DFT results

CrO(PO$_4$) (Pnma) was studied in r2SCAN+rVV10 with the gap of HSE06, with independent particles, where its film's extinction coefficient k at 365 nm equals 0.04 and its film's refractive index n at 365 nm equals 2.30.
the Li-Ba-Ag-Bi compound LiBa$_2$Ag$_3$Bi$_4$ (P4mm) was studied in r2SCAN, with independent particles, where its film's extinction coefficient k at 365 nm equals 2.65 and its film's refractive index n at 365 nm equals 2.07.